DFT results

[rev-vdW-DF2] CH3F adsorbed on clean cubic TaN(100) (distorted), non-dissociative adsorption, θ = 0.65 nm⁻² (remark: the thin slab distorts; the surface is metastable, as it has a lower form; at best metastable, as a reacted form is lower in r2SCAN+rVV10): shortest adsorbate–surface F–Ta distance = 2.35 Å